Formula & Space group & Method & Average formation energy E_f for a vacancy set [eV] \\
\hline
Mn₃Al₅ & I4/mmm & r2SCAN meta-GGA & 0.95 \\